Calculated properties

G0W0@ωB97X-D3(BJ)//ωB97X-D3(BJ) gives gaseous hmds (name: bis(trimethylsilyl)aminyl radical) (remark: not checked against measurements) a binding energy of occupied level 13 counted down from the HOMO, degenerate levels counted once of 14.6 eV, a binding energy of occupied level 14 counted down from the HOMO, degenerate levels counted once of 15.0 eV, a binding energy of occupied level 15 counted down from the HOMO, degenerate levels counted once of 16.3 eV, a binding energy of occupied level 16 counted down from the HOMO, degenerate levels counted once of 16.5 eV, a binding energy of occupied level 17 counted down from the HOMO, degenerate levels counted once of 22.0 eV and a binding energy of occupied level 18 counted down from the HOMO, degenerate levels counted once of 22.3 eV.

G0W0@ωB97X-D3(BJ)//ωB97X-D3(BJ) predicts that gaseous Hf(NMe2)3(SMe) (name: tris(dimethylamido)(methanethiolato)hafnium) (remark: not checked against measurements) has a binding energy of occupied level 13 counted down from the HOMO, degenerate levels counted once of 19.3 eV, a binding energy of occupied level 14 counted down from the HOMO, degenerate levels counted once of 19.7 eV, a binding energy of occupied level 15 counted down from the HOMO, degenerate levels counted once of 19.7 eV, a binding energy of occupied level 16 counted down from the HOMO, degenerate levels counted once of 22.8 eV, a binding energy of occupied level 17 counted down from the HOMO, degenerate levels counted once of 23.3 eV and a binding energy of occupied level 18 counted down from the HOMO, degenerate levels counted once of 27.0 eV.

G0W0@ωB97X-D3(BJ)//ωB97X-D3(BJ) predicts that gaseous WH2F3 (name: trifluorodihydridotungsten) (remark: not checked against measurements) has a binding energy of occupied level 13 counted down from the HOMO, degenerate levels counted once of 37.6 eV.

G0W0@ωB97X-D3(BJ)//ωB97X-D3(BJ) predicts that gaseous MoEtCl4 (name: tetrachloro(ethyl)molybdenum) (remark: not checked against measurements) has a binding energy of occupied level 13 counted down from the HOMO, degenerate levels counted once of 14.0 eV, a binding energy of occupied level 14 counted down from the HOMO, degenerate levels counted once of 14.1 eV, a binding energy of occupied level 15 counted down from the HOMO, degenerate levels counted once of 14.2 eV, a binding energy of occupied level 16 counted down from the HOMO, degenerate levels counted once of 14.9 eV, a binding energy of occupied level 17 counted down from the HOMO, degenerate levels counted once of 16.1 eV and a binding energy of occupied level 18 counted down from the HOMO, degenerate levels counted once of 16.9 eV.

G0W0@ωB97X-D3(BJ)//ωB97X-D3(BJ) gives gaseous SiF2Cl (name: chlorodifluorosilyl radical) (remark: not checked against measurements) a binding energy of occupied level 13 counted down from the HOMO, degenerate levels counted once of 37.9 eV and a binding energy of occupied level 14 counted down from the HOMO, degenerate levels counted once of 38.4 eV.

G0W0@ωB97X-D3(BJ)//ωB97X-D3(BJ) gives gaseous Ta(NtBu)(NMe2)3 (name: (tert-butylimido)tris(dimethylamido)tantalum) (remark: not checked against measurements) a binding energy of occupied level 13 counted down from the HOMO, degenerate levels counted once of 14.9 eV, a binding energy of occupied level 14 counted down from the HOMO, degenerate levels counted once of 15.1 eV, a binding energy of occupied level 15 counted down from the HOMO, degenerate levels counted once of 15.3 eV, a binding energy of occupied level 16 counted down from the HOMO, degenerate levels counted once of 16.0 eV, a binding energy of occupied level 17 counted down from the HOMO, degenerate levels counted once of 17.2 eV and a binding energy of occupied level 18 counted down from the HOMO, degenerate levels counted once of 19.7 eV.

G0W0@ωB97X-D3(BJ)//ωB97X-D3(BJ) predicts that gaseous Sc(OH)(OiPr)2 (name: hydroxodiisopropoxoscandium) (remark: not checked against measurements) has a binding energy of occupied level 13 counted down from the HOMO, degenerate levels counted once of 22.3 eV, a binding energy of occupied level 14 counted down from the HOMO, degenerate levels counted once of 24.1 eV, a binding energy of occupied level 15 counted down from the HOMO, degenerate levels counted once of 29.4 eV, a binding energy of occupied level 16 counted down from the HOMO, degenerate levels counted once of 38.5 eV and a binding energy of occupied level 17 counted down from the HOMO, degenerate levels counted once of 39.5 eV.

G0W0@ωB97X-D3(BJ)//ωB97X-D3(BJ) gives gaseous SiH3(NiPr2) (name: (diisopropylamino)silane (DIPAS)) a binding energy of occupied level 13 counted down from the HOMO, degenerate levels counted once of 16.4 eV, a binding energy of occupied level 14 counted down from the HOMO, degenerate levels counted once of 17.3 eV, a binding energy of occupied level 15 counted down from the HOMO, degenerate levels counted once of 19.0 eV and a binding energy of occupied level 16 counted down from the HOMO, degenerate levels counted once of 20.0 eV.

G0W0@ωB97X-D3(BJ)//ωB97X-D3(BJ) predicts that gaseous Mo(allyl)2 (name: bis(allyl)molybdenum) (remark: not checked against measurements; a ground state's spin is unsure) has a binding energy of occupied level 13 counted down from the HOMO, degenerate levels counted once of 18.3 eV, a binding energy of occupied level 14 counted down from the HOMO, degenerate levels counted once of 21.3 eV, a binding energy of occupied level 15 counted down from the HOMO, degenerate levels counted once of 24.5 eV and a binding energy of occupied level 16 counted down from the HOMO, degenerate levels counted once of 24.9 eV.

G0W0@ωB97X-D3(BJ)//ωB97X-D3(BJ) predicts that gaseous Ir(NMe2) (name: (dimethylamido)iridium) (remark: not checked against measurements) has a binding energy of occupied level 13 counted down from the HOMO, degenerate levels counted once of 15.5 eV, a binding energy of occupied level 14 counted down from the HOMO, degenerate levels counted once of 15.8 eV, a binding energy of occupied level 15 counted down from the HOMO, degenerate levels counted once of 16.3 eV, a binding energy of occupied level 16 counted down from the HOMO, degenerate levels counted once of 20.4 eV, a binding energy of occupied level 17 counted down from the HOMO, degenerate levels counted once of 23.2 eV and a binding energy of occupied level 18 counted down from the HOMO, degenerate levels counted once of 27.8 eV.

G0W0@ωB97X-D3(BJ)//ωB97X-D3(BJ) gives gaseous Si(NMe2)(OMe)2 (name: (dimethylamido)dimethoxosilicon) (remark: not checked against measurements) a binding energy of occupied level 13 counted down from the HOMO, degenerate levels counted once of 15.2 eV, a binding energy of occupied level 14 counted down from the HOMO, degenerate levels counted once of 15.5 eV, a binding energy of occupied level 15 counted down from the HOMO, degenerate levels counted once of 15.7 eV, a binding energy of occupied level 16 counted down from the HOMO, degenerate levels counted once of 16.3 eV, a binding energy of occupied level 17 counted down from the HOMO, degenerate levels counted once of 16.4 eV and a binding energy of occupied level 18 counted down from the HOMO, degenerate levels counted once of 17.7 eV.

G0W0@ωB97X-D3(BJ)//ωB97X-D3(BJ) predicts that gaseous Sb(vinyl) (name: vinylantimony) (remark: not checked against measurements) has a binding energy of occupied level 13 counted down from the HOMO, degenerate levels counted once of 19.4 eV and a binding energy of occupied level 14 counted down from the HOMO, degenerate levels counted once of 24.3 eV.

G0W0@ωB97X-D3(BJ)//ωB97X-D3(BJ) gives gaseous BrO2 (name: bromine dioxide) (remark: not checked against measurements) a binding energy of occupied level 13 counted down from the HOMO, degenerate levels counted once of 30.4 eV, a binding energy of occupied level 14 counted down from the HOMO, degenerate levels counted once of 31.1 eV and a binding energy of occupied level 15 counted down from the HOMO, degenerate levels counted once of 34.0 eV.

G0W0@ωB97X-D3(BJ)//ωB97X-D3(BJ) gives gaseous Mo(NtBu)2Cl2 (name: bis(tert-butylimido)dichloromolybdenum) (remark: not checked against measurements) a binding energy of occupied level 13 counted down from the HOMO, degenerate levels counted once of 13.4 eV, a binding energy of occupied level 14 counted down from the HOMO, degenerate levels counted once of 14.3 eV, a binding energy of occupied level 15 counted down from the HOMO, degenerate levels counted once of 15.5 eV, a binding energy of occupied level 16 counted down from the HOMO, degenerate levels counted once of 15.7 eV, a binding energy of occupied level 17 counted down from the HOMO, degenerate levels counted once of 16.0 eV and a binding energy of occupied level 18 counted down from the HOMO, degenerate levels counted once of 18.1 eV.

G0W0@ωB97X-D3(BJ)//ωB97X-D3(BJ) predicts that gaseous Cr(C2H4)(CO)5 (name: pentacarbonyl(ethylene)chromium) (remark: not checked against measurements) has a binding energy of occupied level 13 counted down from the HOMO, degenerate levels counted once of 16.9 eV, a binding energy of occupied level 14 counted down from the HOMO, degenerate levels counted once of 18.7 eV, a binding energy of occupied level 15 counted down from the HOMO, degenerate levels counted once of 19.4 eV, a binding energy of occupied level 16 counted down from the HOMO, degenerate levels counted once of 20.2 eV, a binding energy of occupied level 17 counted down from the HOMO, degenerate levels counted once of 24.9 eV and a binding energy of occupied level 18 counted down from the HOMO, degenerate levels counted once of 34.5 eV.

G0W0@ωB97X-D3(BJ)//ωB97X-D3(BJ) gives gaseous APTES (name: (3-aminopropyl)triethoxysilane) a binding energy of occupied level 13 counted down from the HOMO, degenerate levels counted once of 14.3 eV, a binding energy of occupied level 14 counted down from the HOMO, degenerate levels counted once of 14.4 eV, a binding energy of occupied level 15 counted down from the HOMO, degenerate levels counted once of 14.8 eV, a binding energy of occupied level 16 counted down from the HOMO, degenerate levels counted once of 15.3 eV, a binding energy of occupied level 17 counted down from the HOMO, degenerate levels counted once of 16.0 eV and a binding energy of occupied level 18 counted down from the HOMO, degenerate levels counted once of 16.5 eV.

G0W0@ωB97X-D3(BJ)//ωB97X-D3(BJ) gives gaseous TiCl3(hfac) (name: trichloro(hexafluoroacetylacetonato)titanium) (remark: not checked against measurements) a binding energy of occupied level 13 counted down from the HOMO, degenerate levels counted once of 16.0 eV, a binding energy of occupied level 14 counted down from the HOMO, degenerate levels counted once of 16.6 eV, a binding energy of occupied level 15 counted down from the HOMO, degenerate levels counted once of 16.6 eV, a binding energy of occupied level 16 counted down from the HOMO, degenerate levels counted once of 17.0 eV, a binding energy of occupied level 17 counted down from the HOMO, degenerate levels counted once of 17.4 eV and a binding energy of occupied level 18 counted down from the HOMO, degenerate levels counted once of 17.6 eV.

G0W0@ωB97X-D3(BJ)//ωB97X-D3(BJ) predicts that gaseous As(vinyl) (name: vinylarsenic) (remark: not checked against measurements) has a binding energy of occupied level 13 counted down from the HOMO, degenerate levels counted once of 20.5 eV and a binding energy of occupied level 14 counted down from the HOMO, degenerate levels counted once of 24.6 eV.

G0W0@ωB97X-D3(BJ)//ωB97X-D3(BJ) predicts that gaseous SiH3OO (name: silylperoxyl radical) (remark: not checked against measurements) has a binding energy of occupied level 13 counted down from the HOMO, degenerate levels counted once of 25.8 eV, a binding energy of occupied level 14 counted down from the HOMO, degenerate levels counted once of 27.1 eV, a binding energy of occupied level 15 counted down from the HOMO, degenerate levels counted once of 35.4 eV and a binding energy of occupied level 16 counted down from the HOMO, degenerate levels counted once of 36.4 eV.